First-principles data

Calculations on a neutral interstitial boron atom in Sc4Si3 [I-43d, no. 220] (28-atom simulation cell) with HSE03 yield an electronic DOS in a window of about ±0.4 eV centered on the Fermi energy of 0.318 states/eV per atom. With r²SCAN, we obtain for neutral antisite zinc on the copper sublattice (site 3 of 3) in AgCu3Zn4 [P4/mmm, no. 123] (32-atom cell, μ_i = μ_i(pure element)) a formation energy E_f of 0.21 eV. With r²SCAN, we obtain for FePt3Ni3 [R3m] an atomic volume of 13.2 Å^3/atom. Calculations on a neutral indium vacancy (site 2 of 4) in In4Ga3BP8 [P2, no. 3] (32-atom cell, μ_i = μ_i(pure element)) with r²SCAN+D3(BJ)-ATM yield a formation energy E_f of 4.20 eV.